Computed values

r²SCAN+rVV10 shifted to the HSE06 gap gives NaZnCl3 [C2/c, No. 15] an absorption threshold for vertical transitions at α = 1 μm⁻¹ of 5.88 eV, a theoretical offset of the absorption onset above the band gap of 0.06 eV, an absorption threshold for vertical transitions at α = 10 μm⁻¹ of 6.50 eV, a direct absorption coefficient at 589 nm of 0.00 per μm and an ideal solar cell efficiency η (thickness L = 0.5 μm, direct absorption) of 0.0 %.
r²SCAN gives ScPt2Zn4 [P42/mnm] an Im ε_inter at ħω = 0.5 eV of 70, an Im ε_inter at ħω = 0.75 eV of 52, an Im ε_inter at ħω = 1 eV of 38, an Im ε_inter at ħω = 1.25 eV of 28, an Im ε_inter at ħω = 1.5 eV of 23 and an Im ε_inter at ħω = 2 eV of 16.
r²SCAN+rVV10 predicts that Ca3AsP [C2/c] has an E_form of -1.2 eV atom⁻¹.
r²SCAN predicts that Sr2MgCrN4 [Pmmn, No. 59] has a ∂Eg/∂p of 8.0 meV/GPa, a theoretical slope of Eg versus the natural logarithm of volume of -0.81 eV, a theoretical volume deformation potential of the minimum direct band gap of -0.85 eV and a bulk modulus of 101 GPa.